Computed values

formula	space group	case	theory	remark	result
SnGaAg2Sr(010) slab	Imm2	9.0 Å thick	r2SCAN meta-GGA	-	density of states within about 0.2 eV of the Fermi energy 0.537 states/eV per atom
Al4CoRu3	-	(100)-oriented film, approximately 8 Å thick, {110} in cubic notation, with copper replacing the outermost aluminum	r2SCAN meta-GGA	doubtful	magnetic moment per atom 0.44 μ_B/atom
Y2CoNiB2N2	P-4m2	neutral Co-on-Ni antisite, 32-atom cell, from the pure elements	DFT (PBEsol)	-	defect formation energy -0.08 eV
GaPt2Si	P2_1/m	-	r²SCAN+SOC	-	ΔHf -0.72 eV/atom
ScYCS	P6_3mc	-	PET-OMat-S (machine-learned potential)	-	ΔHf -1.31 eV/atom
BaCuCoF6	C2	-	DFT (PBEsol)	-	maximum site-projected spin moment 2.750 μ_B
AlV3Zr2	R-3m	-	r²SCAN+SOC	-	ΔHf -0.12 eV/atom
Ir3Mo(10-10) slab	P6_3/mmc	14.2 Å thick	r²SCAN+SOC	-	calculated band gap Eg 0.00 eV
A15 Ta3Au	Pm-3n	Nb substituting for Au, 25% Nb	r²SCAN+D3(BJ)-ATM	-	density of states within about 0.4 eV of the Fermi energy 0.806 states/eV per atom
Sn2Y	Fddd	-	HISS	-	V/N 28.3 Å^3/atom
Pd3Ni3Co2	P2/m	-	DFT (PBEsol)	-	density of states within about 0.4 eV of the Fermi energy 1.275 states/eV per atom; spin polarization around the Fermi energy -59.17 %; maximum site-projected spin moment 1.843 μ_B; mixing energy relative to CoNi3 and CoPd3 in the R-3m structure 33.15 meV atom⁻¹
Pb3SnRh2	Fmm2	-	DFT-LDA	-	density of states within about 0.4 eV of the Fermi energy 0.540 states/eV per atom
L12 Cu3Pd	Pm-3m	-	r²SCAN+rVV10	-	density of states within about 0.4 eV of the Fermi energy 0.363 states/eV per atom
BiAu2Sr2	-	(110)-oriented film, thickness: approx. 14 Å, indexing: ordered cell	HSE06 hybrid DFT	doubtful	work function φ 2.50 eV
AgZn7Pt	Fmm2	-	DFT-LDA	-	density of states within about 0.4 eV of the Fermi energy 0.245 states/eV per atom
KYIn2Cl6	R3	-	SOGGA11-X	-	calculated widest band gap in the vicinity of the Fermi level 6.060 eV; calculated E_gap (HOMO-LUMO) 6.060 eV
Sr5Ge2Sb	Fmmm	neutral Sr vacancy (14-fold site), 32-atom cell	vdW-DF2	-	density of states within about 0.4 eV of the Fermi energy 0.470 states/eV per atom
VNb3Ti4N8	Cm	Zr on the Ti site (site 3 of 4), 1-in-12 replacement	MS0	doubtful: it includes the strain energy of another functional's geometry	substitution energy E_sub 0.30 eV
Pb2Ti6O	P-3m1	Ge on the Pb site, 1-in-6 replacement	DFT (PBEsol)	-	density of states within about 0.4 eV of the Fermi energy 1.009 states/eV per atom
Au2IrMg3	P4/mmm	-	r2SCAN meta-GGA	-	density of states within about 0.2 eV of the Fermi energy 0.256 states/eV per atom
ZnRhMg	-	(001)-oriented film, roughly 14 angstroms thick, using the ordered phase's crystallographic axes, outermost magnesium atoms replaced by cadmium	DFT (PBEsol)	-	work function φ 4.32 eV
rhombohedral CrCl3	-	2D sheet, layer count 1	vdW-DF-cx	-	magnetic moment per atom 0.75 μ_B/atom
PbYb3O	Pm-3m	Sc on the Yb site, 4.17% Sc substitution	revTPSS	doubtful	density of states within about 0.4 eV of the Fermi energy 0.131 states/eV per atom
Sr2BaS3	Immm	O on the S site (site 1 of 2), 1-in-15 replacement	HSE06 hybrid DFT	-	calculated widest band gap in the vicinity of the Fermi level 3.270 eV; calculated E_gap (HOMO-LUMO) 3.270 eV